Computed values

Within DD-RSH-CAM, a Li interstitial defect (Li_i) in ordered Hf0.5Zr0.5O2 (Cmmm) is found to have a shortest Li–O separation, defect charge +1 of 1.87 Å and a shortest Li–O separation, defect charge 0 of 1.86 Å.
A Li-for-Al substitution (Li_Al) in YAG (YAG) (Ia-3d) (at the 24d position, 4 × O at ⟨d⟩ = 1.77 Å) was studied in DD-RSH-CAM (remark: this charge state isn't settled), where its shortest Li–O separation, defect charge +4 equals 1.79 Å and its distance of the Li atom from the lattice site, charge +4 equals 1.75 Å.
A Li interstitial defect (Li_i) in ordered Mg0.5Zn0.5O (Pmc21) (alloy with an ordered atomic arrangement) was studied in DD-RSH-CAM, where its shortest Li–O separation, defect charge +1 equals 1.93 Å.
Within hybrid DFT (HSE06), a Li-for-Si substitution (Li_Si) in zirconium silicate (ZrSiO4) (I41/amd) is found to have a shortest Li–O separation, defect charge +3 of 1.82 Å, a distance of the Li atom from the lattice site, charge +3 of 1.87 Å, a shortest Li–O separation, defect charge +2 of 1.76 Å, a distance of the Li atom from the lattice site, charge +2 of 1.87 Å, a shortest Li–O separation, defect charge +1 of 1.76 Å and a distance of the Li atom from the lattice site, charge +1 of 1.77 Å.